LaAg2GeSi (I4mm, #107), +2.4% biaxial strain in (001), no Poisson relaxation by HISS => lowest optical phonon at the zone centre (negative if imaginary) 77.67 cm⁻¹
Zr2MoAu (Fm-3m) by EAM (force field) => lowest optical phonon at the zone centre (negative if imaginary) 104.8 cm⁻¹
TiSiO4 (P63mc) by MACE-MPA-0 (machine-learned potential) => lowest optical phonon at the zone centre (negative if imaginary) -65.36 cm⁻¹
CaMnF6 (R-3, #148), (0001) in-plane biaxial strain of +1.5% by DFT-PBEsol => lowest optical phonon at the zone centre (negative if imaginary) 68.05 cm⁻¹
ZnAl (R-3m, #166) by hybrid DFT (HSE06) => lowest optical phonon at the zone centre (negative if imaginary) 72.17 cm⁻¹
Cu4Ni2Sn3Sb3 (R32, #155), (11-20) in-plane biaxial strain of +1% by DFT (r2SCAN) => lowest optical phonon at the zone centre (negative if imaginary) 76.48 cm⁻¹
NbIrCuPt (Pmmm, #47) by MACE-MPA-0 (machine-learned potential) => lowest optical phonon at the zone centre (negative if imaginary) 98.07 cm⁻¹
MgCdSSe (P3m1, #156), under 8 GPa pressure by DFT (r2SCAN) => lowest optical phonon at the zone centre (negative if imaginary) 35.29 cm⁻¹